DFT results

Calculations on a surface Co atom (bonded to H and 9 Co; level with the adsorbate-free surface's top heavy atom; one of 2 alike) beside the adsorbed product of the step B2H6 → H* + B2H5* (B2H6 dissociates at its B-H bond) on bare (0001)-oriented cobalt surface (adsorption density 1.19 nm⁻²) with r2SCAN on r2SCAN+rVV10 geometries (remark: the product may have lower forms) yield a net Bader charge of the cobalt atom in the ground state of 0.06 e, a net Bader charge of the core-ionized cobalt atom, core-hole charge included of -0.06 e, a Co atomic spin moment (ground state) of 1.82 μ_B and a local spin moment ms(Co) with the core hole present of 0.48 μ_B.
Calculations on Co migration by the interstitial mechanism in Ta5N6 (P63/mcm) with r2SCAN meta-GGA yield a QB(Co, TS) from Bader charge analysis of 0.90 e, a Co magnetic moment at the saddle point of 1.87 μ_B, a saddle-point relaxation volume of 8.7 Å3 and a nearest cobalt-nitrogen distance at the transition state of 2.10 angstrom.